Simulation summary

Y2Sc4In2CN7 (space group Cm), close pair
functional: GGA-PBE
shortest C–C distance: 3.124 angstrom